Simulation summary

Mg2ScZn (No. 139), substitutional Ta impurity at the Sc site, sublattice concentration 1/10 by HSE06 (remark: doubtful) -> ΔE_sub 1.74 eV